Calculated properties

## Sc3S4 [C2/m]
r²SCAN results
interband ε2 at 3 eV: 2.6
interband ε2 at 5 eV: 7.3

## YbMnGe [P-62m]
r²SCAN results
interband ε2 at 3 eV: 13
interband ε2 at 5 eV: 8.2

## cubic perovskite EuPdH3
r²SCAN results
interband ε2 at 3 eV: 4.1
interband ε2 at 5 eV: 4.3

## Pd8InSi2 [C2/m]
r²SCAN results
interband ε2 at 0.5 eV: 93
interband ε2 at 0.75 eV: 50
interband ε2 at 1 eV: 37
interband ε2 at 1.25 eV: 23
interband ε2 at 1.5 eV: 20
interband ε2 at 2 eV: 14

## Zn3Ga7 [C2/m]
r²SCAN results
interband ε2 at 3 eV: 5.0
interband ε2 at 5 eV: 1.0

## Mg2Pb [Pnma]
r²SCAN results
interband ε2 at 3 eV: 19
interband ε2 at 5 eV: 3.3

## NbRh5Si [P4/mmm]
r²SCAN results
interband ε2 at 0.5 eV: 71
interband ε2 at 0.75 eV: 43
interband ε2 at 1 eV: 36
interband ε2 at 1.25 eV: 30
interband ε2 at 1.5 eV: 26
interband ε2 at 2 eV: 25

## Mn4CoRu3 [P4/mmm]
r²SCAN results
interband ε2 at 0.5 eV: 91
interband ε2 at 0.75 eV: 58
interband ε2 at 1 eV: 47
interband ε2 at 1.25 eV: 35
interband ε2 at 1.5 eV: 27
interband ε2 at 2 eV: 24